Calculated properties

CoPd4B (C2/m) / r2SCAN / density: 10.34 g/cm³ / energy above competing phases: 109 meV/atom / cohesive energy: 4.65 eV/atom / states at Fermi level: 0.42 per eV per atom
Cu2O3 (Fdd2) / r2SCAN+rVV10 / density: 6.05 g/cm³ / cohesive energy: 3.96 eV/atom
SrWBS5 (C2/m) / r2SCAN / density: 4.18 g/cm³ / energy above competing phases: 204 meV/atom / cohesive energy: 4.77 eV/atom
NbMnAuSnSi (Cm) / r2SCAN / density: 8.65 g/cm³ / energy above competing phases: 135 meV/atom / cohesive energy: 4.49 eV/atom / states at Fermi level: 0.39 per eV per atom
In2Se3 (Cc) / r2SCAN+rVV10 / density: 5.33 g/cm³ / cohesive energy: 3.34 eV/atom [experiment: In2Se3 (P63/mmc): density 5.67 g/cm³; In2Se3 (phase not stated): cohesive energy 3.05 eV per atom (heats of formation)]
Ru7C (P-6m2), without spin polarization / r2SCAN / density: 11.86 g/cm³ / cohesive energy: 6.31 eV/atom / states at Fermi level: 0.808 per eV per atom
MgHfMn2 (Cm) / r2SCAN / density: 7.28 g/cm³ / energy above competing phases: 141 meV/atom / cohesive energy: 3.64 eV/atom / states at Fermi level: 0.62 per eV per atom
FeIn4Si5 (P3m1) / r2SCAN / density: 5.22 g/cm³ / cohesive energy: 3.79 eV/atom / states at Fermi level: 0.30 per eV per atom